r2SCAN+D3(BJ)-ATM gives HfTi2SiC4 (#156) (remark: without LO-TO splitting) a highest zone-center phonon of 833 cm-1.
DFT (r2SCAN) gives cesium sodium cadmium sulfide (CsNaCdS2) (#119) (remark: without LO-TO splitting) a highest zone-center phonon of 292 cm-1.
DFT (r2SCAN) predicts that NiAs-type titanium(II) selenide (remark: without LO-TO splitting) has a highest zone-center phonon of 265 cm-1.
PET-OMAD-S (machine-learned potential) gives potassium rubidium sulfide (KRbS) (#131) (remark: without LO-TO splitting) a highest zone-center phonon of 182 cm-1.
DFT (r2SCAN) predicts that Zn2Ge2P2SbAs (P1) (+2.4% biaxial strain in the (001) plane) (remark: without LO-TO splitting) has a highest zone-center phonon of 355 cm-1.
PET-OMat-S (machine-learned potential) predicts that Ca4SbCl5 (#71) (remark: without LO-TO splitting) has a highest zone-center phonon of 237 cm-1.
DFT (PBEsol) gives LiPF6 (Fm-3m) (remark: without LO-TO splitting) a highest zone-center phonon of 806 cm-1.
DFT (PBEsol) predicts that lanthanum lutetium sulfide (LaLuS2) (#166) (remark: without LO-TO splitting) has a highest zone-center phonon of 299 cm-1.
DFT (r2SCAN) gives Sn3SiGe4 (Pmm2) (at 1.5 GPa) (remark: without LO-TO splitting) a highest zone-center phonon of 363 cm-1.
DFT (PBEsol) gives LiAgIn2Te4 (I-4) (remark: without LO-TO splitting) a highest zone-center phonon of 325 cm-1.
hybrid DFT (HSE06) gives Zr6AlO (R-3) (remark: without LO-TO splitting) a highest zone-center phonon of 456 cm-1.
PET-OMat-S (machine-learned potential) gives NaAlO2 (I-42d) (remark: without LO-TO splitting) a highest zone-center phonon of 777 cm-1.